1. amorphous InGaZnO4, metal with a share of the trapped electrons at interstitial H (charge -1; with two electrons trapped on metals): LAK ΔSCF on r2SCAN geometries (remark: not checked against measurements; a learned potential made the glass; without the cell's charged background, about 0.2 eV higher per unit of positive charge; some sites may ionize in a larger cell; some sites aren't minima in HSE06; most sites include a lasting rearrangement of the glass; most sites are probably less stable than at charge +1) In 3d ⟨ΔE_b⟩ over the 14 sites with bonds to 5 O (zero at the mean In binding energy of the film without defects) -0.49 eV, average Zn 2p binding energy shift for 23 sites occupied by Zn, with respect to the Zn average in the defect-free film -0.17 eV, lowest Zn 2p binding energy shift among 23 Zn sites with respect to the Zn average in the defect-free film -0.95 eV, Zn 2p BE shift vs. the defect-free film's Zn mean (highest of 23 sites occupied by Zn) 0.25 eV, Zn 2p ⟨ΔE_b⟩ over the 19 sites with bonds to 3 O (zero at the mean Zn binding energy of the film without defects) -0.22 eV, Zn 2p ⟨ΔE_b⟩ over the 3 sites with bonds to 4 O (zero at the mean Zn binding energy of the film without defects) 0.00 eV